low-density a-InGaZnO4 (ρ = 5.24 g/cm³), O atom (bonded to 2 Ga and 1 Zn; 2.97 Å from the defect) at an O vacancy (charge +2; the missing O was bonded to 2 Ga and 1 Zn; nearest metals Zn at 2.8 Å, Ga at 3.0 Å, Ga at 3.1 Å, Ga at 3.1 Å and Zn at 3.1 Å) | LAK on r²SCAN geometries (remark: such values missed their lab check; a learned potential made the glass; includes a lasting rearrangement of the glass) | ¹⁷O quadrupole coupling constant (C_Q): 4.17 MHz
amorphous In-Ga-Zn-O (In:Ga:Zn = 3:1:1), O atom (bonded to 2 In and 2 Ga; 2.96 Å from the defect) at interstitial H (charge -1; as a hydroxyl; nearest metals Ga at 2.5 Å, In at 2.7 Å, In at 3.0 Å, In at 3.0 Å and In at 3.3 Å) | LAK on r²SCAN geometries (remark: such values missed their lab check; a learned potential made the glass; it may ionize in a larger cell; metals trap two of the electrons, and in HSE06 such forms are almost never as stable as charge +1; includes a lasting rearrangement of the glass) | ¹⁷O quadrupole coupling constant (C_Q): 3.33 MHz
amorphous In-Ga-Zn-O (In:Ga:Zn = 2:1:3), O atom (bonded to 3 In; to 3 In and 1 Zn without the defect; 3.37 Å from the defect) at an O vacancy holding one H (charge -1; as H on metal; the missing O was bonded to 1 In, 2 Ga and 1 Zn; nearest metals Ga at 1.3 Å, In at 1.7 Å, Zn at 2.7 Å, Ga at 3.1 Å and Zn at 3.3 Å) | LAK on r²SCAN geometries (remark: such values missed their lab check; a learned potential made the glass; metals trap two of the electrons, and in HSE06 such forms are almost never as stable as charge +1) | ¹⁷O quadrupole coupling constant (C_Q): 3.11 MHz
amorphous In-Ga-Zn oxide (In:Ga:Zn = 2:1:1), O atom (bonded to 2 In and 1 Ga; 3.00 Å from the defect) at an O vacancy holding one H (charge +1; as H on metal; the missing O was bonded to 1 In and 2 Ga; nearest metals In at 1.9 Å, Ga at 2.4 Å, Ga at 2.7 Å, Zn at 3.2 Å and Zn at 3.3 Å) | LAK on r²SCAN geometries (remark: such values missed their lab check; a learned potential made the glass) | ¹⁷O quadrupole coupling constant (C_Q): 5.60 MHz
amorphous In-Ga-Zn-O (In:Ga:Zn = 1:2:1), O atom (bonded to 1 In and 2 Ga at 1.85 to 2.14 Å), melt-quench model no. 2, without defects | LAK on r²SCAN geometries (remark: such values missed their lab check; a learned potential made the glass) | ¹⁷O quadrupole coupling constant (C_Q): 5.05 MHz
amorphous In-Ga-Zn-O (In:Ga:Zn = 1:3:6), O atom (bonded to 1 In, 1 Ga and 2 Zn; 2.89 Å from the defect) at interstitial H (charge +1; as a hydroxyl; nearest metals Zn at 2.5 Å, Zn at 2.5 Å, In at 2.7 Å, Ga at 2.9 Å and Zn at 3.0 Å) | r²SCAN (remark: such values missed their lab check; a learned potential made the glass; the structure isn't a minimum in HSE06) | ¹⁷O quadrupole coupling constant (C_Q): 2.89 MHz | electric-field-gradient (EFG) asymmetry η: 0.50
amorphous In-Ga-Zn-O (In:Ga:Zn = 1:1:2), O atom (bonded to 2 Ga and 1 Zn; 2.75 Å from the defect) at interstitial H (charge -1; as H on metal; nearest metals Ga at 1.6 Å, Zn at 2.1 Å, Ga at 2.6 Å, Zn at 2.7 Å and Ga at 3.1 Å) | r²SCAN (remark: such values missed their lab check; a learned potential made the glass; usually not the lowest form at this charge) | ¹⁷O quadrupole coupling constant (C_Q): 5.11 MHz | electric-field-gradient (EFG) asymmetry η: 0.11
a-Ga-Zn-O (cation ratio Ga:Zn = 1:2), O atom (bonded to 1 Ga and 3 Zn; 3.40 Å from the defect) at interstitial H (charge -1; as a hydroxyl; nearest metals Zn at 2.3 Å, Zn at 2.4 Å, Ga at 2.6 Å, Ga at 2.6 Å and Ga at 2.9 Å) | LAK on r²SCAN geometries (remark: such values missed their lab check; a learned potential made the glass; metals trap two of the electrons, and in HSE06 such forms are almost never as stable as charge +1) | ¹⁷O quadrupole coupling constant (C_Q): 1.92 MHz
amorphous In-Ga-Zn oxide (In:Ga:Zn = 2:2:1), O atom (bonded to 2 In and 1 Ga at 1.83 to 2.15 Å), defect-free, quenched sample 4 | r²SCAN with semicore states (remark: such values missed their lab check; a learned potential made the glass) | ¹⁷O quadrupole coupling constant (C_Q): -4.63 MHz
amorphous In-Ga-Zn oxide (In:Ga:Zn = 3:1:2), O atom (bonded to 1 Ga and 3 Zn; 3.28 Å from the defect) at an O vacancy holding one H (charge +1; as H on metal; the missing O was bonded to 3 In and 1 Zn; nearest metals Zn at 1.8 Å, In at 2.1 Å, In at 2.5 Å, In at 2.6 Å and Zn at 3.6 Å) | LAK on r²SCAN geometries (remark: such values missed their lab check; a learned potential made the glass) | ¹⁷O quadrupole coupling constant (C_Q): -1.84 MHz
a-In-Zn-O (cation ratio In:Zn = 1:3), O atom (bonded to 2 In and 2 Zn; 2.47 Å from the defect) at an O vacancy holding two H (charge 0; as two H on metals; the missing O was bonded to 3 In and 1 Zn; nearest metals In at 2.1 Å, Zn at 2.1 Å, In at 2.2 Å, In at 2.6 Å and Zn at 2.9 Å) | HSE06 on r²SCAN geometries (remark: such values missed their lab check; a learned potential made the glass) | ¹⁷O quadrupole coupling constant (C_Q): 2.99 MHz
In2O3 (amorphous), O atom (bonded to 4 In; 3.69 Å from the defect) at an O vacancy (charge 0; the missing O was bonded to 4 In; nearest metals In at 2.0 Å, In at 2.0 Å, In at 2.4 Å, In at 2.7 Å and In at 4.0 Å) | LAK on r²SCAN geometries (remark: such values missed their lab check; a learned potential made the glass; it may ionize in a larger cell) | ¹⁷O quadrupole coupling constant (C_Q): -1.76 MHz